DFT results

At the PBE0-D3(BJ)/SMD//B3LYP-D4 with no outer waters level, complex formation in aqueous solution according to [Ag(H2O)5]⁺ + C3H4N2 ⇄ [Ag(C3H4N2)(H2O)3]⁺ + 2 H2O (ligand, in any protonation state: pyrazole) (remark: the same calculation in ωB97M-V/SMD missed its lab check; the method's mean absolute error on like measurements is 8.8 log units; a structure keeps a stray imaginary mode) shows a log10 of the association constant at 25 °C of 4.0. At the scalar-relativistic Hartree-Fock level, an isolated pair of neutral Y and Os atoms (lowest electronic state found, relative to the separate atoms) (remark: not checked against measurements; lacks spin-orbit coupling, which matters here) shows a V(r = 1.1 Å) of 141.0 eV, a V(r = 1.2 Å) of 87.04 eV, a V(r = 1.3 Å) of 53.59 eV, a V(r = 1.4 Å) of 32.67 eV, a V(r = 1.5 Å) of 19.70 eV and a V(r = 1.6 Å) of 11.85 eV. According to rev-vdW-DF2, Al(N(CH3)2)Cp adsorbed on Al-terminated RuAl(100) has a minimum adsorbate–surface Al–Ru distance of 2.41 Å, a shortest aluminum-aluminum bond from adsorbate to surface of 2.66 Å, a minimum adsorbate–surface N–Al distance of 2.05 Å, a r(Al–N) within the adsorbate of 1.97 Å, a r(C–N) within the adsorbate of 1.47 Å and a r(Al–C) within the adsorbate of 2.21 Å. According to rev-vdW-DF2, the surface step SiCl2OC(CH3)(CHC(CH3)(O))* → SiClOC(CH3)(CHC(CH3)(O))* + Cl* on the Si-terminated NiSi2(111) surface (remark: not checked against measurements) has a reaction energy with each species adsorbed separately of -0.07 eV. At the rev-vdW-DF2 with HSE06 band edges level, C_i in cubic aluminium phosphide (Δμi = 0 for all elements, relative to the elemental phases) (remark: a lower state may be missing; not checked against measurements) shows a midgap formation energy of 4.38 eV and a ground-state defect charge for EF − EV = Eg/2 of 0.00 e. At the HSE06 level, O on N's site next to a vacancy of N in wurtzite AlN (space group P63mc) (charge +1, spin 1/2, about Cs symmetry, nucleus: N with 4 Al at 1.88 to 1.90 Å, 3.56 Å from the atom with the most spin, mean of 2 alike) shows a p-projected spin magnetization within the atom's PAW sphere of 0.015 electrons. According to r2SCAN+rVV10, a slab model of the orthorhombic Pca21 HfO2 (111) surface (free-standing, 5 cation layers) (polar c axis, 1 O replaced with Cl (2 Cl per O) on each face of a 45 Å² surface cell) (remark: not checked against measurements) has an eff. coordination no., cation layer 1 from the positive-polarization side of 5.8, an eff. coordination no., cation layer 2 from the positive-polarization side of 6.4, an eff. coordination no., cation layer 3 from the positive-polarization side of 6.5, an eff. coordination no., cation layer 4 from the positive-polarization side of 6.4 and an eff. coordination no., cation layer 5 from the positive-polarization side of 5.7. According to r2SCAN, ScBe5 (space group P6/mmm) (cell and coordinates from the r²SCAN meta-GGA) has a ρ₀λ product along a (constant mean free path approximation) of 11.8 ×10⁻¹⁶ Ω m², a resistivity–mean free path product for transport along c, constant-λ approximation of 11.5 ×10⁻¹⁶ Ω m² and a ρλ product (constant mean free path, from the direction-averaged conductivity) of 11.7 ×10⁻¹⁶ Ω m². According to LAK on r2SCAN geometries, a Ga atom (bonded to 4 O; 3.23 Å from the defect) at interstitial H (charge +1; as a hydroxyl; nearest metals In at 2.5 Å, Zn at 2.5 Å, In at 2.7 Å, In at 2.7 Å and Zn at 2.7 Å) in amorphous InGaZnO_x (In/Ga/Zn molar ratio 1/1/2) (remark: such values missed their lab check; a learned potential made the glass) has a ⁷¹Ga NMR quadrupolar coupling parameter C_Q of 9.7 MHz. According to HSE06//r2SCAN+rVV10, Au/Cl/Si(100)-(2×1) (single Au adatom, one Cl per dimer atom) (remark: the same calculation in r2SCAN+rVV10 missed its lab check on barriers; it lies within the top layers, so is no ordinary adatom) has an adatom migration barrier for hopping in the most favourable direction of 0.080 eV. At the r2SCAN + a Boltzmann size-effect model level, orthorhombic Ni3Sb ((001)-oriented top face, current direction [100], single-crystalline, specularity p = 0, a axis shorter than b) (remark: not checked against measurements; its bulk resistivity comes from a calculation that missed its lab check) shows a ρ(295 K) of a square wire, w = h = 5 nm of 20.2 uOhm cm, a ρ(295 K) of a square wire, w = h = 10 nm of 14.4 uOhm cm and a ρ(295 K) of a square wire, w = h = 20 nm of 11.5 uOhm cm. According to TASK on r2SCAN geometries, heavily doped Ge (Fd-3m) with P substituting for 0.781% of the host atoms (3.4×10²⁰ cm⁻³) (periodic neutral impurities, r2SCAN lattice of the undoped host, spin-orbit coupling neglected, conduction band minimum taken at the L point) (remark: not checked against measurements) has a band velocity at the Fermi surface normalized to the undoped band's (corrected for the dopant array's band folding) of 0.96, a spectral weight of the band crossing EF after unfolding of 94 %, a site-projected band weight on P (Fermi surface) of 5.3 % and a site-projected band weight at the Fermi surface (replaced atom, before doping) of 0.8 %.